hexagonal ruthenium (P6₃/mmc), In solute atom at the (0001) surface, unreconstructed vicinal (011̄9) surface with alternating A and B steps, mean terrace width 10.5 Å, In substituting for an edge Ru atom of the close-packed B step (triangular microfacet), one In per 8.1 Å of step length by DFT-PBEsol → height relative to the unrelaxed step edge 0.25 angstrom, Δx from the unrelaxed step edge (+x towards the lower terrace) 0.10 angstrom, closest In-Ru contact 2.79 angstrom